Computed values

Crystal, Symmetry, System, Theory, Remark, Magnetic moment [μB per atom]
MnTe2, Pa-3, "(001) surface, 6.3 Å film", PBEsol, -, 1.02
EuCdPb, P63mc, -, r2SCAN, -, 2.34
CrFe2Pd8, C2/m, -, HISS, not the ground state, 1.08
FeCo2B, -, "(010) film, about 10 Å thick, with Ni for the outermost Co", HSEsol, -, 1.39
Al4Co3FeMn4, I4mm, -, PBEsol, -, 0.56
(11-20) SnMnTl2Cl6 surface, R-3, 3.7 Å film, r2SCAN+rVV10, not the ground state, 0.50
blossite (copper pyrovanadate), -, "(010) face, 5.1 Å film", HISS, not the ground state, 0.18
SnIr2U2, P4/mbm, -, PBEsol, -, 0.36
RhCa2F8, C2/m, -, vdW-DF2, -, 0.09
(110) CoRuMnV surface, F-43m, 4.1 Å film, PBEsol, doubtful, 0.91
Ni7Li3Cu2, Pmm2, -, HSE06, -, 0.39
MoKCs2Br6, Fm-3m, -, r2SCAN, -, 0.30